DFT results

the gas-phase reaction PMe2(NiPr2) → PMe2 + NiPr2 was studied in a collision-limit estimate on PBE0-D3(BJ) (remark: not checked against measurements), where its log10 of an upper bound on the high-pressure rate constant in s⁻¹ (200 °C) equals -9.6, its log10 of an upper bound on the high-pressure rate constant in s⁻¹ (300 °C) equals -4.3 and its log10 of an upper bound on the high-pressure rate constant in s⁻¹ (400 °C) equals -0.7. the gas-phase reaction InCl3(NH3) → InCl3 + NH3 was studied in a collision-limit estimate on ωB97M-V//PBE0-D3(BJ) (remark: not checked against measurements), where its log10 of an upper bound on the high-pressure rate constant in s⁻¹ (200 °C) equals 3.7, its log10 of an upper bound on the high-pressure rate constant in s⁻¹ (300 °C) equals 6.0 and its log10 of an upper bound on the high-pressure rate constant in s⁻¹ (400 °C) equals 7.6. Within a collision-limit estimate on ωB97M-V//PBE0-D3(BJ), the gas-phase reaction InMe2(tBu) → InMe2 + tBu (remark: not checked against measurements) is found to have a log10 of an upper bound on the high-pressure rate constant in s⁻¹ (200 °C) of -4.8, a log10 of an upper bound on the high-pressure rate constant in s⁻¹ (300 °C) of -0.7 and a log10 of an upper bound on the high-pressure rate constant in s⁻¹ (400 °C) of 2.3. Within a collision-limit estimate on r2SCAN-D4//PBE0-D3(BJ), the gas-phase reaction SbH2Me → SbH2 + Me (remark: not checked against measurements) is found to have a log10 of an upper bound on the high-pressure rate constant in s⁻¹ (200 °C) of -6.4, a log10 of an upper bound on the high-pressure rate constant in s⁻¹ (300 °C) of -2.2 and a log10 of an upper bound on the high-pressure rate constant in s⁻¹ (400 °C) of 0.7. Within a collision-limit estimate on ωB97M-V//PBE0-D3(BJ), the gas-phase reaction B(SiH3)Cl2 → B(SiH3)Cl + Cl (remark: not checked against measurements) is found to have a log10 of an upper bound on the high-pressure rate constant in s⁻¹ (200 °C) of -38.5, a log10 of an upper bound on the high-pressure rate constant in s⁻¹ (300 °C) of -28.9 and a log10 of an upper bound on the high-pressure rate constant in s⁻¹ (400 °C) of -22.1. Within a collision-limit estimate on PBE0-D3(BJ), the gas-phase reaction Mg(acac)2(NH2Me) → Mg(acac)2 + MeNH2 (acac: acetylacetonato) (remark: not checked against measurements) is found to have a log10 of an upper bound on the high-pressure rate constant in s⁻¹ (200 °C) of 10.8, a log10 of an upper bound on the high-pressure rate constant in s⁻¹ (300 °C) of 12.0 and a log10 of an upper bound on the high-pressure rate constant in s⁻¹ (400 °C) of 12.8. the gas-phase reaction BCl3(NH3) → BCl3 + NH3 was studied in a collision-limit estimate on r2SCAN-D4//PBE0-D3(BJ) (remark: not checked against measurements), where its log10 of an upper bound on the high-pressure rate constant in s⁻¹ (200 °C) equals 7.1, its log10 of an upper bound on the high-pressure rate constant in s⁻¹ (300 °C) equals 8.9 and its log10 of an upper bound on the high-pressure rate constant in s⁻¹ (400 °C) equals 10.2. the gas-phase reaction Si(tBu)F3 → SiF3 + tBu was studied in a collision-limit estimate on ωB97M-V//PBE0-D3(BJ) (remark: not checked against measurements), where its log10 of an upper bound on the high-pressure rate constant in s⁻¹ (200 °C) equals -22.5, its log10 of an upper bound on the high-pressure rate constant in s⁻¹ (300 °C) equals -15.1 and its log10 of an upper bound on the high-pressure rate constant in s⁻¹ (400 °C) equals -9.8.